compound  system  method  remark  result
dissociation of adsorbed CO2 into adsorbed CO and O on C-precovered Mo(110) (5.3 C atoms per nm²)  surface cell area 1.12 nm²  harmonic transition-state theory on rev-vdW-DF2  this method missed its lab check on clean surfaces' barriers; the surface itself rearranges; the layer has a lower arrangement that the search missed  lg(k_fwd/s⁻¹) at 200 °C 7.9; lg(k_fwd/s⁻¹) at 300 °C 8.8; lg(k_fwd/s⁻¹) at 400 °C 9.5
SiBrCH3(ads) → CH3(ads) + SiBr(ads) on TiSi(210) (Si termination, cell axes b < c < a)  -  harmonic transition-state theory on rev-vdW-DF2  this method missed its lab check on barriers  lg(k_fwd/s⁻¹) at 200 °C 0.8; lg(k_fwd/s⁻¹) at 300 °C 3.0; lg(k_fwd/s⁻¹) at 400 °C 4.5; 300 °C reverse rate constant per site at unit coverages, log10(k/s⁻¹) 9.0
IrH(PF3)* → IrH* + PF3* on Ir(111)  -  harmonic transition-state theory on optB88-vdW//rev-vdW-DF2  the same calculation in rev-vdW-DF2 missed its lab check on barriers; an earlier saddle may be higher  lg(k_fwd/s⁻¹) at 200 °C 4.9; lg(k_fwd/s⁻¹) at 300 °C 6.3; lg(k_fwd/s⁻¹) at 400 °C 7.2; 300 °C reverse rate constant per site at unit coverages, log10(k/s⁻¹) 6.5
the reaction Ti(N(CH3)2)2Cl2* + H* → Ti(N(CH3)2)Cl2* + HN(CH3)2* on Al-terminated Al3Ti(110)  -  harmonic transition-state theory on r2SCAN+rVV10//rev-vdW-DF2  the same calculation in rev-vdW-DF2 missed its lab check on barriers  log10(k_f/s⁻¹) at 200 °C, per site at unit coverages 0.9; log10(k_f/s⁻¹) at 300 °C, per site at unit coverages 3.4; log10(k_f/s⁻¹) at 400 °C, per site at unit coverages 5.1; 300 °C reverse rate constant per site at unit coverages, log10(k/s⁻¹) 2.0
*CH2NH → *CHNH + *H on t-WSi2(112) (tetragonal phase, Si-terminated)  -  harmonic transition-state theory on rev-vdW-DF2  this method missed its lab check on barriers  lg(k_fwd/s⁻¹) at 200 °C 2.3; lg(k_fwd/s⁻¹) at 300 °C 4.2; lg(k_fwd/s⁻¹) at 400 °C 5.5; 300 °C reverse rate constant per site at unit coverages, log10(k/s⁻¹) 5.1; base-10 logarithm of the reactive sticking coefficient at 300 °C 0.0
surface decomposition of CH3NH* to CH3N* + H* on the Si termination of Mo3Si(110)  -  harmonic transition-state theory on rev-vdW-DF2  this method missed its lab check on barriers  lg(k_fwd/s⁻¹) at 200 °C 0.5; lg(k_fwd/s⁻¹) at 300 °C 2.8; lg(k_fwd/s⁻¹) at 400 °C 4.4; 300 °C reverse rate constant per site at unit coverages, log10(k/s⁻¹) 4.5
the reaction RhH(PF3)2* + H* → Rh(PF3)2* + H2* on Rh(111)  -  harmonic transition-state theory on optB88-vdW//rev-vdW-DF2  the same calculation in rev-vdW-DF2 missed its lab check on barriers; a bond is so stretched that an adsorbate may be little more than its pieces; a ligand is bound by another atom than usual; the barrier may be far too high, as the path may not begin at the reactant's lowest pose; no saddle was found on the path  log10(k_f/s⁻¹) at 200 °C, per site at unit coverages 6.8; log10(k_f/s⁻¹) at 300 °C, per site at unit coverages 8.7; log10(k_f/s⁻¹) at 400 °C, per site at unit coverages 9.6
reaction Ru(Cp)* + H* → Ru* + CpH* on Ru(10-15)  -  harmonic transition-state theory on rev-vdW-DF2  this method missed its lab check on barriers; the saddle is only one stage's, and another may be higher; the barrier may be far too high, as the path may not begin at the reactant's lowest pose; DFT didn't follow the whole path  log10(k_f/s⁻¹) at 200 °C, per site at unit coverages -3.9; log10(k_f/s⁻¹) at 300 °C, per site at unit coverages -1.0; log10(k_f/s⁻¹) at 400 °C, per site at unit coverages 1.1; 300 °C reverse rate constant per site at unit coverages, log10(k/s⁻¹) 7.0
the reaction Co(CH2CHCH2)(CO)3* + H* → Co(CO)3* + CH3CHCH2* on Si-terminated CoSi2(111)  -  harmonic transition-state theory on rev-vdW-DF2  this method missed its lab check on barriers; an adsorbed state has a lower form, perhaps behind a barrier; the path may rise further; a lower path, on which other bonds change too, may exist; only an estimate, as no saddle converged  log10(k_f/s⁻¹) at 200 °C, per site at unit coverages 2.8; log10(k_f/s⁻¹) at 300 °C, per site at unit coverages 4.5; log10(k_f/s⁻¹) at 400 °C, per site at unit coverages 5.7
reaction Rh(Me-amd)* → Rh* + Me-amd* on Si-terminated MnP-type RhSi(011) (axes b < a < c)  Me-amd: N,N'-dimethylacetamidinate  harmonic transition-state theory on rev-vdW-DF2  this method missed its lab check on barriers  lg(k_fwd/s⁻¹) at 200 °C 5.0; lg(k_fwd/s⁻¹) at 300 °C 6.3; lg(k_fwd/s⁻¹) at 400 °C 7.2; 300 °C reverse rate constant per site at unit coverages, log10(k/s⁻¹) 9.2
the reaction Mo(N(CH3)2)2(NH2)* → Mo(N(CH3)2)2(NH)* + H* on Mo/N-terminated β-Mo2N(001)  -  harmonic transition-state theory on r2SCAN+rVV10//rev-vdW-DF2  the same calculation in rev-vdW-DF2 missed its lab check on barriers  lg(k_fwd/s⁻¹) at 200 °C 1.7; lg(k_fwd/s⁻¹) at 300 °C 3.6; lg(k_fwd/s⁻¹) at 400 °C 4.9; 300 °C reverse rate constant per site at unit coverages, log10(k/s⁻¹) 0.4
the reaction Ta(NH3)I4* → Ta(NH2)I4* + H* on N-terminated ε-TaN(10-11)  -  harmonic transition-state theory on r2SCAN+rVV10//rev-vdW-DF2  the same calculation in rev-vdW-DF2 missed its lab check on barriers; only an estimate, as no saddle converged; further bonds break past the saddle  lg(k_fwd/s⁻¹) at 200 °C 5.9; lg(k_fwd/s⁻¹) at 300 °C 7.1; lg(k_fwd/s⁻¹) at 400 °C 8.0; 300 °C reverse rate constant per site at unit coverages, log10(k/s⁻¹) -5.5
the reaction CpH* → (Cp)* + H* on Al/Ni-terminated NiAl(110)  -  harmonic transition-state theory on r2SCAN+rVV10//rev-vdW-DF2  the same calculation in rev-vdW-DF2 missed its lab check on barriers  lg(k_fwd/s⁻¹) at 200 °C 6.9; lg(k_fwd/s⁻¹) at 300 °C 8.3; lg(k_fwd/s⁻¹) at 400 °C 9.3; 300 °C reverse rate constant per site at unit coverages, log10(k/s⁻¹) 3.5; base-10 logarithm of the reactive sticking coefficient at 300 °C -1.7
the reaction BN(C(CH3)(NCH(CH3)2))(CH(CH3)2)* → iPr-amd* + B* on Cu(111)  iPr-amd: N,N'-diisopropylacetamidinate  harmonic transition-state theory on optB88-vdW//rev-vdW-DF2  the same calculation in rev-vdW-DF2 missed its lab check on barriers  lg(k_fwd/s⁻¹) at 200 °C -10.3; lg(k_fwd/s⁻¹) at 300 °C -6.3; lg(k_fwd/s⁻¹) at 400 °C -3.6; 300 °C reverse rate constant per site at unit coverages, log10(k/s⁻¹) 11.0
elementary step CH3CHCHC(CH3)O* → CH3CCHC(CH3)O* + H* at the Al/Rh-terminated (110) surface of RhAl  -  harmonic transition-state theory on RPBE//rev-vdW-DF2  -  lg(k_fwd/s⁻¹) at 200 °C 5.7; lg(k_fwd/s⁻¹) at 300 °C 7.1; lg(k_fwd/s⁻¹) at 400 °C 8.0; 300 °C reverse rate constant per site at unit coverages, log10(k/s⁻¹) 7.7; base-10 logarithm of the reactive sticking coefficient at 300 °C -10.5
the reaction Al(CH3)2Cl* → Al(CH3)Cl* + CH3* on Al-terminated RuAl(100)  -  harmonic transition-state theory on RPBE//rev-vdW-DF2  -  lg(k_fwd/s⁻¹) at 200 °C 4.9; lg(k_fwd/s⁻¹) at 300 °C 6.4; lg(k_fwd/s⁻¹) at 400 °C 7.4; 300 °C reverse rate constant per site at unit coverages, log10(k/s⁻¹) 6.8; base-10 logarithm of the reactive sticking coefficient at 300 °C -5.0
reaction Ti(CH3CH(CH3)O)N* → Ti(CH3CH(CH3)O)* + N* on N/Ti-terminated TiN(100)  -  harmonic transition-state theory on r2SCAN+rVV10//rev-vdW-DF2  the same calculation in rev-vdW-DF2 missed its lab check on barriers  lg(k_fwd/s⁻¹) at 200 °C -23.1; lg(k_fwd/s⁻¹) at 300 °C -16.7; lg(k_fwd/s⁻¹) at 400 °C -12.1; 300 °C reverse rate constant per site at unit coverages, log10(k/s⁻¹) 9.8
SiH3Br(ads) → SiH2Br(ads) + H(ads) on Si-terminated C54-phase TiSi2(111)  -  harmonic transition-state theory on RPBE//rev-vdW-DF2  a pose with a barely broken bond is lower; the saddle is mainly another motion than the bond's breaking; the reactant is unbound in this method, so this means little  lg(k_fwd/s⁻¹) at 200 °C 7.8; lg(k_fwd/s⁻¹) at 300 °C 8.3; lg(k_fwd/s⁻¹) at 400 °C 8.7
surface reaction HI_ads → H_ads + I_ads on the Si termination of IrSi(011) (cell parameters b < a < c)  -  harmonic transition-state theory on RPBE//rev-vdW-DF2  the saddle is mainly another motion than the bond's breaking; the reactant is unbound in this method, so this means little  lg(k_fwd/s⁻¹) at 200 °C 12.2; lg(k_fwd/s⁻¹) at 300 °C 12.3; lg(k_fwd/s⁻¹) at 400 °C 12.4
reaction CH3NH2* → CH3NH* + H* on Si-terminated ZrSi2(021) (axes c < a < b)  -  harmonic transition-state theory on rev-vdW-DF2  this method missed its lab check on barriers  lg(k_fwd/s⁻¹) at 200 °C 7.0; lg(k_fwd/s⁻¹) at 300 °C 7.9; lg(k_fwd/s⁻¹) at 400 °C 8.6; 300 °C reverse rate constant per site at unit coverages, log10(k/s⁻¹) -2.4; base-10 logarithm of the reactive sticking coefficient at 300 °C -0.3
C6* chain cleavage to CCCC* and C2* over Ni/Si-terminated NiSi(111)  chain-C6: a chain of bare carbon atoms  harmonic transition-state theory on rev-vdW-DF2  this method missed its lab check on barriers; the surface itself rearranges; the saddle has no imaginary mode on a rigid slab; the barrier may be too low, as DFT didn't follow the whole path  lg(k_fwd/s⁻¹) at 200 °C 0.4; lg(k_fwd/s⁻¹) at 300 °C 2.7; lg(k_fwd/s⁻¹) at 400 °C 4.3
the reaction SiHF* → SiH* + F* on Co/Si-terminated CoSi(100)  -  harmonic transition-state theory on r2SCAN+rVV10//rev-vdW-DF2  the same calculation in rev-vdW-DF2 missed its lab check on barriers; the slab's lower magnetic state isn't used  lg(k_fwd/s⁻¹) at 200 °C 4.9; lg(k_fwd/s⁻¹) at 300 °C 6.3; lg(k_fwd/s⁻¹) at 400 °C 7.3; 300 °C reverse rate constant per site at unit coverages, log10(k/s⁻¹) 9.7
scission of chemisorbed CH2NH2 into adsorbed CH2NH and adsorbed H on CsCl-type RuSi(110) with Ru/Si termination  -  harmonic transition-state theory on r2SCAN+rVV10//rev-vdW-DF2  the same calculation in rev-vdW-DF2 missed its lab check on barriers  lg(k_fwd/s⁻¹) at 200 °C 0.1; lg(k_fwd/s⁻¹) at 300 °C 2.3; lg(k_fwd/s⁻¹) at 400 °C 3.9; 300 °C reverse rate constant per site at unit coverages, log10(k/s⁻¹) 3.5
*SiBrI → *SiI + *Br on t-MoSi2(112) (tetragonal phase, Si-terminated)  -  harmonic transition-state theory on RPBE//rev-vdW-DF2  -  lg(k_fwd/s⁻¹) at 200 °C 10.5; lg(k_fwd/s⁻¹) at 300 °C 10.8; lg(k_fwd/s⁻¹) at 400 °C 11.0
surface reaction CH3CH(OH)CH2NCH2* → CH3CH(O)CH2NCH2* + H* on the Ni-terminated δ-Ni2Si(100) surface (axes b < a < c)  -  harmonic transition-state theory on rev-vdW-DF2  this method missed its lab check on barriers  lg(k_fwd/s⁻¹) at 200 °C 4.9; lg(k_fwd/s⁻¹) at 300 °C 6.1; lg(k_fwd/s⁻¹) at 400 °C 6.9; 300 °C reverse rate constant per site at unit coverages, log10(k/s⁻¹) 1.4; base-10 logarithm of the reactive sticking coefficient at 300 °C 0.0
elementary step C2H2* → CHC* + H* at the Al/Co-terminated (110) surface of CoAl  -  harmonic transition-state theory on optB88-vdW//rev-vdW-DF2  the same calculation in rev-vdW-DF2 missed its lab check on barriers  lg(k_fwd/s⁻¹) at 200 °C 2.4; lg(k_fwd/s⁻¹) at 300 °C 4.5; lg(k_fwd/s⁻¹) at 400 °C 5.9; 300 °C reverse rate constant per site at unit coverages, log10(k/s⁻¹) 5.2; base-10 logarithm of the reactive sticking coefficient at 300 °C 0.0
surface decomposition of SiBrCl2* to SiCl2* + Br* on the Si termination of TaSi2(10-12)  -  harmonic transition-state theory on RPBE//rev-vdW-DF2  -  lg(k_fwd/s⁻¹) at 200 °C 10.8; lg(k_fwd/s⁻¹) at 300 °C 11.1; lg(k_fwd/s⁻¹) at 400 °C 11.3; 300 °C reverse rate constant per site at unit coverages, log10(k/s⁻¹) 8.2
the reaction CHNH2* → CHNH* + H* on Al-terminated θ-CuAl2(001)  -  harmonic transition-state theory on RPBE//rev-vdW-DF2  -  lg(k_fwd/s⁻¹) at 200 °C -0.1; lg(k_fwd/s⁻¹) at 300 °C 2.2; lg(k_fwd/s⁻¹) at 400 °C 3.9; 300 °C reverse rate constant per site at unit coverages, log10(k/s⁻¹) 3.5
CH3O* dissociation to HCHO* + H* over Si-terminated HfSi(210) (lattice constants b < c < a)  -  harmonic transition-state theory on rev-vdW-DF2  this method missed its lab check on barriers  lg(k_fwd/s⁻¹) at 200 °C -1.4; lg(k_fwd/s⁻¹) at 300 °C 0.8; lg(k_fwd/s⁻¹) at 400 °C 2.5; 300 °C reverse rate constant per site at unit coverages, log10(k/s⁻¹) 6.1